Calculations on CsUF5 in Imma with r²SCAN+U yield a m*_DOS (electrons) of 37 m0, a N_C (300 K) of 5.6e+21 cm^-3, an energy difference from the first conduction band to the next with the same spin of 0.22 eV, a hole DOS mass m_dh of 35 m0, an effective valence band density of states (300 K) of 5.2e+21 cm^-3 and an energy offset ΔE to the next same-spin valence band of 0.21 eV.
With r²SCAN+U, we obtain for Mn5Si4O14 in P-1 a theoretical E_g of 0.95 eV.
Calculations on Fe2MnV3 in P4/mmm with r2SCAN yield a reflectivity at 450 nm of 50 %, a reflectivity at 550 nm of 48 %, a reflectivity at 633 nm of 48 % and a reflectivity at 650 nm of 48 %.
With r2SCAN, we obtain for BiGa2Rh5Y2 in P4/mbm an interband part of Im ε(ω) at a photon energy of 3 eV of 12 and an interband part of Im ε(ω) at a photon energy of 5 eV of 10.